Formula; Space group; Functional; Remark; Total energy with respect to the Cmcm-ordered phase [meV/atom]
BaSrGa2; C2; vdW-DF3-opt2; doubtful: it includes the strain energy of another functional's geometry; 3.003
orthorhombic BaSrIrO4; Cmmm; r2SCAN meta-GGA; -; -5.961
monoclinic AgNCO; Cm; rev-vdW-DF2; -; 27.04